With r²SCAN with half a core hole, we obtain for a hydroxyl's O at interstitial H (charge +1) in a-InGaZnO4 (cooling rate 270 K/ps) (remark: such values missed their lab check; a learned potential made the glass; some sites include a lasting rearrangement of the glass) an O K-edge XAS onset energy averaged over the 3 sites coordinated by 1 In, 1 Ga and 1 Zn (at a cross section of 0.25 Mb, broadened by 1 eV, aligned to the experimental ZnO peak) of 533.89 eV, an O K-edge XAS centroid (528–548 eV, 1 eV broadening, calibrated to the measured ZnO peak, averaged over 16 sites) of 540.15 eV, a normalized first moment of the O K-edge XAS over 528–548 eV (1 eV broadening, energy axis aligned to the experimental ZnO peak, lowest of 16 sites) of 539.76 eV, a highest of 16 site-resolved oxygen K-edge absorption centroids (taken from 528 to 548 eV, spectra broadened by 1 eV and calibrated to the experimental ZnO peak) of 540.65 eV, a 1σ(E_centroid) for O K-edge XAS over 16 sites of 0.26 eV and a site-averaged O K-edge NEXAFS centroid for the 3 atoms with a first coordination shell of 2 In and 1 Zn (528–548 eV window, 1 eV broadening, calibrated to the experimental peak position of ZnO) of 539.93 eV.